Computed values

crystal	symmetry	system	functional	result
InBiO3	R3c	-	DFT (r2SCAN)	a-axis length 5.864 Å; lattice parameter c 14.61 Å; density 8.512 g/cm^3; mean nearest-neighbour distance 2.159 Å; mean Bi–neighbor distance (6 nearest neighbors) 2.404 Å
Zr3Ta4C7	C2/m	Sc substituting for Zr (site 1 of 2), 1 in 9	DFT (r2SCAN)	a-axis length 5.580 Å; b-axis lattice constant 3.221 Å; lattice parameter c 18.54 Å; doped-site bond distance d_avg, averaged over the 6 nearest neighbours 2.326 Å; change in cell volume per atom -0.244 %
Ag2CuAsSe4	I-4	-	DFT (r2SCAN)	a-axis length 5.974 Å; lattice parameter c 10.91 Å
ordered Sn0.75Ge0.25Se	Pmn2_1	substitutional arsenic impurity at the selenium site (As(Se)) (site 2 of 3), 1 of 16 replaced	DFT (r2SCAN)	a-axis length 11.89 Å; b-axis lattice constant 5.955 Å; lattice parameter c 5.970 Å; doped-site bond distance d_avg, averaged over the 6 nearest neighbours 2.900 Å; change in cell volume per atom -5.045 %